First-principles data

crystal	space group	case	theory	remark	result
PtSe	R-3m, #166	(0001)-oriented surface, top layer Se, then Pt	r2SCAN+rVV10	-	surface energy γ 0.33 J/m^2
Mn2CoAl	F-43m	neutral Co vacancy, Co-rich	r2SCAN meta-GGA	-	formation energy E_f 1.36 eV
BiSb3S6	P21/m, #11	neutral bismuth-site vacancy, Bi-rich	r2SCAN+rVV10	-	formation energy E_f 2.75 eV
delafossite CuGaO2	R-3m	(01-15) surface, ending in half a plane of Cu over O	r2SCAN meta-GGA	-	outward relaxation of surface Cu atoms relative to the slab center -0.65 Å
InGaO3	R-3, #148	hydrogen interstitial	DD-RSH-CAM	-	(0/+1) defect level above the top of the valence band 4.47 eV; donor ionization energy (0/+1) 0.02 eV
ZnS2	Pa-3	(110) surface, ending in ZnS2 (out of Zn2S2) over S, from the bulk band edges	r2SCAN meta-GGA	-	E_vac − E_CBM 3.52 eV
HfRh4Al3	R-3m, #166	(10-11)-oriented surface, top layer Al, then Rh and Al and, on the other side, top layer Rh, then Al	r2SCAN meta-GGA	-	averaged surface energy E_surf 2.16 J/m^2; average isotropic surface stress (positive = tensile) 2.0 N/m
Y3CoO6	Cmc21, #36	(110)-oriented surface, top layer O, then Y	r2SCAN+U	-	outward relaxation of surface O atoms relative to the slab center -0.18 Å
CuPt2S4	P2/m, #10	phosphorus substitutional on sulfur, site 4o at 0.28 0.27 0.23, in the growth that favours it most	r2SCAN with HSE06 band edges	-	energy of formation for net charge 0 with the electron chemical potential at the VBM 1.73 eV; energy of formation for net charge -1 with the electron chemical potential at the VBM 1.76 eV
ZnInAlO4	Cmcm	Mn on Zn's site	r2SCAN with HSE06 band edges	further charges may be stable	number of unpaired electrons in the +2 charge state 3; number of unpaired electrons in the +1 charge state 4; number of unpaired electrons in the 0 charge state 5
Cd2Ge2As3P	C2, #5	germanium-site vacancy, in the growth that favours it most	r2SCAN+rVV10 with HSE06 band edges	-	ΔHf (EF = E_VBM + Eg/2) 1.44 eV
TaON	C2/m	Ta vacancy, site 4i at 0.19 0 0.8, in the growth that favours it most	r2SCAN with HSE06 band edges	-	ΔHf (EF = E_VBM + Eg/2) 7.02 eV
CaGeO3 perovskite	Pnma, #62	germanium-on-calcium antisite defect	r2SCAN with HSE06 band edges	further charges may be stable	(0/+2) defect level above the top of the valence band 2.38 eV; (0/+2) defect level below the bottom of the conduction band 1.51 eV
Y3GaO6	Cmc21, #36	(110)-oriented surface, top layer O, then Y, from the bulk band edges	HSE06 hybrid DFT	-	ionization energy 6.26 eV
Ga2O3	-	oxygen vacancy diffusion, β-phase, charge state +2	CCSD(T) embedded in RPA+	not checked against measurements	migration energy for a single jump over the third-shortest distance (2.81 Å) 2.09 eV
ZnMn2F6	P42/mnm, #136	(001)-oriented surface, top layer a half-occupied layer of ZnF2, then MnF2, from the bulk band edges	r2SCAN+U	-	E_vac − E_CBM 2.53 eV